Calculated properties

crystal, symmetry, theory, result
Ra₂Ba₂O₇, P4/nmm, HSE, net magnetic moment μ 0.00 μB per atom
ZnPt₂Ir₂, R3̄m, LDA, mean atomic volume 14.0 Å^3/atom
V₂SnO₇, Pa3̄, r2SCAN+U+rVV10, mean atomic volume 16.6 Å^3/atom
GaCuTeSe, I2₁2₁2₁, r2SCAN+rVV10, mass per unit volume 5.84 g/cc; ΔE vs. competing phases 16 meV/atom; cohesive energy E_c 3.50 eV atom⁻¹